Computed values

According to r2SCAN+rVV10, a-Si0.35Hf0.34La0.31O1.144N0.467 (remark: a learned potential made the glass) has a density of 6.407 g/cm³, a Young's modulus of 106 GPa, a mean coordination of the cations of 5.56, a mean bond length of 2.172 Å and a formation energy of -2.90 eV/atom.